Simulation summary

With r²SCAN, we obtain for an O atom (neighbours Ga at 1.86 Å (which has 4 O), Ga at 1.89 Å (4 O), Ga at 1.93 Å (4 O); 1.45 Å from the defect) at an O vacancy (charge +1; the missing O was bonded to 3 Ga; nearest metals Ga at 1.7 Å, Ga at 1.8 Å, Ga at 2.1 Å, Ga at 3.1 Å and Ga at 3.1 Å) in am-Ga2O3 (remark: a learned potential made the glass; this form is never the stable one in HSE06) a net s spin on the atom (in its PAW sphere) of 0.016 electrons and a net p spin on the atom (in its PAW sphere) of 0.063 electrons.
Calculations on an O atom (neighbours Ga at 1.95 Å (which has 4 O), In at 2.12 Å (4 O), In at 2.18 Å (5 O), In at 2.41 Å (4 O); 2.93 Å from the defect) at an O vacancy (charge +1; the missing O was bonded to 2 In and 1 Ga; nearest metals In at 2.1 Å, In at 2.2 Å, Ga at 3.0 Å, In at 3.2 Å and Ga at 3.5 Å) in am-InGaZnO4 with HSE06 on r2SCAN geometries (remark: a learned potential made the glass; it may ionize in a larger cell; this form is never the stable one in HSE06) yield a net s spin on the atom (in its PAW sphere) of 0.017 electrons and a net p spin on the atom (in its PAW sphere) of 0.069 electrons.
Calculations on an In atom (neighbours O at 2.01, 2.07, 2.11 and 2.14 Å; nearest metal In at 3.14 Å; 2.53 Å from the defect) at an O vacancy (charge +1; the missing O was bonded to 3 In and 1 Zn; nearest metals In at 2.1 Å, In at 2.5 Å, Zn at 2.6 Å, In at 2.9 Å and Zn at 3.4 Å) in a-InZnO (In:Zn = 1:1) with r²SCAN (remark: a learned potential made the glass; it may ionize in a larger cell; this form is never the stable one in HSE06) yield a net s spin on the atom (in its PAW sphere) of 0.008 electrons, a net p spin on the atom (in its PAW sphere) of 0.006 electrons and a net d spin on the atom (in its PAW sphere) of 0.005 electrons.
Calculations on an In atom (neighbours O at 2.10, 2.17, 2.23 and 2.36 Å; H at 1.80 Å; nearest metal Ga at 3.17 Å; 1.8 Å from the defect) at an O vacancy holding one H (charge 0; as H on metal; the missing O was bonded to 1 In, 1 Ga and 1 Zn; nearest metals In at 1.9 Å, Zn at 2.1 Å, Ga at 2.3 Å, In at 3.3 Å and In at 3.4 Å) in amorphous In-Ga-Zn oxide (In:Ga:Zn = 2:3:1) with LAK on r2SCAN geometries (remark: a learned potential made the glass; it may ionize in a larger cell; this form is never the stable one in HSE06) yield a net s spin on the atom (in its PAW sphere) of -0.015 electrons, a net p spin on the atom (in its PAW sphere) of -0.002 electrons and a net d spin on the atom (in its PAW sphere) of 0.011 electrons.
Calculations on a Zn atom (neighbours O at 1.92, 1.96, 1.97 and 1.98 Å; nearest metal Zn at 2.97 Å; 4.26 Å from the defect) at interstitial H (charge 0; as H on metal; nearest metals Ga at 1.8 Å, Ga at 2.5 Å, Zn at 2.7 Å, Zn at 3.1 Å and Zn at 3.3 Å) in a-InGaZnO (In:Ga:Zn = 1:3:6) with LAK on r2SCAN geometries (remark: a learned potential made the glass; this form is never the stable one in HSE06) yield a net s spin on the atom (in its PAW sphere) of -0.002 electrons, a net p spin on the atom (in its PAW sphere) of 0.004 electrons and a net d spin on the atom (in its PAW sphere) of 0.022 electrons.